DFT results

1. CdMg$_3$O$_4$ (Cmmm, orthorhombic), at T = 300 K: DFT-r2SCAN 3rd-order/2nd-order force ratio in percent for thermal displacements with classical statistics 15, percent of heat-carrying phonon scattering due to four-phonon processes 10, coherence contribution to lattice thermal conductivity in percent 6
2. NiGa2Se4 (P-3m1), at 600 K: r2SCAN+rVV10 3rd-order/2nd-order force ratio in percent for thermal displacements with classical statistics 26, percent of heat-carrying phonon scattering due to four-phonon processes 9, coherence contribution to lattice thermal conductivity in percent 2
3. CoGeIn$_2$O$_6$ (R3, rhombohedral), at T = 600 K: r2SCAN+U 3rd-order/2nd-order force ratio in percent for thermal displacements with classical statistics 20, percent of heat-carrying phonon scattering due to four-phonon processes 8, coherence contribution to lattice thermal conductivity in percent 11
4. BiMg$_2$O$_6$P (Pnma, orthorhombic), at T = 600 K: DFT-r2SCAN 3rd-order/2nd-order force ratio in percent for thermal displacements with classical statistics 19, percent of heat-carrying phonon scattering due to four-phonon processes 25, coherence contribution to lattice thermal conductivity in percent 34